DFT results

At the harmonic transition-state theory on rev-vdW-DF2 level, the reaction CCCO* → C2* + CO* on Rh(100) (remark: this method missed its lab check on barriers) shows a log10 of the forward rate constant in s⁻¹ at 200 °C of 7.0, a log10 of the forward rate constant in s⁻¹ at 300 °C of 8.1, a log10 of the forward rate constant in s⁻¹ at 400 °C of 8.9 and a log10 of the reverse rate constant in s⁻¹ at 300 °C, per site at unit coverages of 3.5.
According to harmonic transition-state theory on RPBE//rev-vdW-DF2, Ir(CH$_{2}$CHCH$_{2}$)$_{3}$* → Ir(CH$_{2}$CHCH$_{2}$)$_{2}$* + CH$_{2}$CHCH$_{2}$* on Ir(111) with 3.1 CH$_{2}$CHCH$_{2}$/nm² preadsorbed (surface cell area 1.61 nm²) (remark: may be too fast, as any rise to the separated fragments isn't counted; the reactant is unbound in this method, so this means little) has a log10 of the forward rate constant in s⁻¹ at 200 °C of 9.6, a log10 of the forward rate constant in s⁻¹ at 300 °C of 10.3 and a log10 of the forward rate constant in s⁻¹ at 400 °C of 10.8.
According to harmonic transition-state theory on RPBE//rev-vdW-DF2, the reaction Ru(CH3)Cp(CO)2* → Ru(CH2)Cp(CO)2* + H* on Ru(0001) precovered with 6.3 CH3 per nm² (surface cell area 1.59 nm²) (remark: the layer rearranges into a higher form than its reference, and a lower one may exist; the barrier may be too high, as the path starts above the reactants' lowest state; the search may have missed a lower arrangement of the layer; may be too fast, as any rise to the separated fragments isn't counted; the reactant is unbound in this method, so this means little) has a log10 of the forward rate constant in s⁻¹ at 200 °C of 8.3, a log10 of the forward rate constant in s⁻¹ at 300 °C of 9.1 and a log10 of the forward rate constant in s⁻¹ at 400 °C of 9.6.